Simulation summary

| Formula | Symmetry | Method | Formation energy [eV/atom] |
|---|---|---|---|
| Mn3Cu3SiAs2 | P-62m | r2SCAN meta-GGA | -0.23 |
| LaHCl2 | P63/mmc | rev-vdW-DF2 | -1.99 |
| Ag2CaSiSe4 | I-42m | HSE06 hybrid DFT | -0.80 |
| CABB | Fm-3m | rev-vdW-DF2 | -1.16 |
| Cr2SnO8 | C2/m | r2SCAN+U | -1.64 |
| GdIrB4 | Cmmm | r2SCAN meta-GGA | -0.62 |
| PbYCl5 | P21/c | r2SCAN+rVV10 | -2.15 |
| Li6Ge3IrO12 | P1 | r2SCAN meta-GGA | -1.82 |
| Sr3Ir4Ga4 | I-43m | r2SCAN meta-GGA | -0.63 |
| Mn5PdSn2 | P4/mmm | r2SCAN meta-GGA | -0.18 |
| Fr2HgGeTe4 | I-42m | r2SCAN+rVV10 | -0.62 |
| NiPd3 | Pm-3m | r2SCAN meta-GGA | 0.03 |